According to PBEsol, the Sr-In-Pb compound Sr3In4Pb (Cmcm) has a modulus of rigidity of 23 GPa and a modulus of elasticity in tension of 58 GPa.
According to r2SCAN, Sr2SiS4 (P21/m) has a modulus of rigidity of 18 GPa and a modulus of elasticity in tension of 48 GPa.
According to r2SCAN+rVV10, scandium bismuth telluride (Sc4Bi3Te) (Cmmm) has a modulus of rigidity of 40 GPa and a modulus of elasticity in tension of 99 GPa.
According to r2SCAN, Ba7Ru16VO48 (P31m) has a modulus of rigidity of 33 GPa and a modulus of elasticity in tension of 88 GPa.
At the r2SCAN level, potassium plumbate (P63/mcm) shows a modulus of rigidity of 34 GPa and a modulus of elasticity in tension of 87 GPa.
According to r2SCAN, sodium barium iridium oxide (NaBa5Ir4O18) (P1) has a modulus of rigidity of 24 GPa and a modulus of elasticity in tension of 63 GPa.
At the r2SCAN level, the Hf-V-W compound HfVW (Imma) shows a modulus of rigidity of 55 GPa and a modulus of elasticity in tension of 150 GPa.
At the r2SCAN+rVV10 level, thorium nitride bromide (P4/nmm) shows a modulus of rigidity of 40 GPa and a modulus of elasticity in tension of 98 GPa.
According to r2SCAN+rVV10, K2CoCr4O14·2H2O (P-1) has a modulus of rigidity of 12 GPa and a modulus of elasticity in tension of 32 GPa.
According to r2SCAN+rVV10, AgGe2Te3 (Immm) has a modulus of rigidity of 27 GPa and a modulus of elasticity in tension of 71 GPa.
At the r2SCAN+rVV10 level, BiSb3Se6 (P21/m) shows a modulus of rigidity of 14 GPa and a modulus of elasticity in tension of 37 GPa.
According to PBEsol, the Yb-Au compound YbAu3 (Pmmn) has a modulus of rigidity of 24 GPa and a modulus of elasticity in tension of 66 GPa.